Calculated properties

MS-PBEl gives 2H delafossite silver aluminum oxide (+3% strain applied along the [0001] axis) an elastic strain energy of 12.57 meV/atom and a uniaxial stress (+ tensile, − compressive) of 11.84 GPa.

r²SCAN gives Cd4SSe2Te (P3m1) a hole effective mass (harmonic mean over directions) of 0.296 m_e.

r²SCAN predicts that AuLaO2 (P63/mmc) has a minimum optical phonon frequency ω_min at the Γ point (imaginary modes negative) of -88.13 1/cm.

HSE gives Ti2Ni (I4/mmm) a theoretical E_gap of 0.0 eV.